Simulation summary

compound & system & functional & remark & change in the ideal tensile strength from the weaker perfect grain's (that being pulled the same way in its smallest cell) [%] \\
\hline
Σ3 (55-1)/(117)[1-10] asymmetric tilt grain boundary in fcc Cu & uniaxial strain normal to the GB at 0 K (transverse lattice clamped), 53-site bicrystal supercell, 2.5 Å minimum lateral extent, 13 Å between boundaries & GGA-PBEsol & not checked against measurements; the boundary rearranged before its highest stress & -30.4 \\